Simulation summary

When ZrTa2Mo6 [P-31m] is calculated with DFT-r2SCAN, the intrinsic resistivity at 300 K is 8 micro-ohm cm.

When CaPtP [P-6m2] is calculated with DFT-r2SCAN, the intrinsic resistivity at 300 K is 23 micro-ohm cm.

We ran DFT (LDA) on Ba2CaSi6 [R-3] and found that its calculated energy band gap is 0.0 eV.

When Pd2InF8 [C2/m] (+1% [010] uniaxial strain) is calculated with PET-MAD-S 1.6 (machine-learned potential) (remark: without LO-TO splitting), the highest Γ-point phonon frequency is 581 cm-1.

We ran r2SCAN+SOC on Ti4RuPd [P4/mmm] and found that its V/N is 15 Å3/atom.

When Mg3SnS4 [P4/mmm] (+1.8% [100]/[001] shear strain) is calculated with DFT-r2SCAN (remark: without LO-TO splitting), the highest Γ-point phonon frequency is 317 cm-1.

When Cu3Al [Imm2] is calculated with PET-OMat-S (machine-learned potential), the V/N is 12 Å3/atom.

When Cu2InGaTe4 [I-4] ((110) in-plane biaxial strain of +2.25%) is calculated with DFT-r2SCAN (remark: without LO-TO splitting), the highest Γ-point phonon frequency is 189 cm-1.

When Ta3Rh5 [Amm2] (keeping the Mo3Rh5 lattice) is calculated with DFT-HSE06 (remark: doubtful: the average over energy may be far from the value at the Fermi level itself, and can even change the other way), the density of electronic states g(E) within roughly 0.2 eV on either side of the Fermi level is 0.509 states/eV per atom.

We ran PET-MAD-S 1.6 (machine-learned potential) on GaAl3As3Bi [Pmm2] and found that its shear modulus (VRH average) is 35.65 GPa, its modulus of elasticity (Hill average) is 89.40 GPa, its ν_VRH is 0.254, its aggregate compressional wave velocity V_P is 4.720 km s⁻¹, its aggregate shear-wave velocity V_S is 2.711 km s⁻¹ and its θ_D from the mean sound velocity is 306.6 K.

When Lu4SiGe3S4 [I-42m] is calculated with MACE-MPA-0 (machine-learned potential), the V/N is 19 Å3/atom.

We ran DFT-PBEsol on Cu2CdSnSe3Te [Cm] ((010) in-plane biaxial strain of -1.5%) and found that its energy relative to the unstrained structure is 3.384 meV/atom and its average in-plane stress (σ_xx + σ_yy)/2 (tensile > 0) is -1.412 GPa.